Q: What does r²SCAN give for CaRuSi2 (P21/m)?
A: The mean interband ε2 from 800 to 2500 nm is 20.

Q: What does r²SCAN give for Ca3MgZn8 (R3m)?
A: The mean interband ε2 from 800 to 2500 nm is 49.

Q: What does r²SCAN give for ThPd2Si2 (I4/mmm)?
A: The mean interband ε2 from 800 to 2500 nm is 22.

Q: What does r2SCAN+rVV10 give for Ca2P (Fm-3m)?
A: The mean interband ε2 from 800 to 2500 nm is 0.35.

Q: What does r²SCAN give for TbTiSi (P4/nmm)?
A: The mean interband ε2 from 800 to 2500 nm is 21.

Task: estimate the r²SCAN result for TiMnCoGa (Pmmm).
Answer: mean interband ε2 from 800 to 2500 nm 37

Task: estimate the r²SCAN result for Ti8Al4CO3 (P-3m1).
Answer: mean interband ε2 from 800 to 2500 nm 33

Task: estimate the r²SCAN result for CuAu-I-type MnPd.
Answer: mean interband ε2 from 800 to 2500 nm 20

Task: estimate the r²SCAN result for Sc6GeAs2Se3 (C2/m).
Answer: mean interband ε2 from 800 to 2500 nm 3.4

Q: What does r²SCAN give for Nb5WMn4 (P4/mmm)?
A: The mean interband ε2 from 800 to 2500 nm is 33.

Q: What does r²SCAN give for Cu3Au2Zn3 (Pmmm)?
A: The mean interband ε2 from 800 to 2500 nm is 14.

Task: estimate the r²SCAN result for Y2RhPt5 (Pbam).
Answer: mean interband ε2 from 800 to 2500 nm 25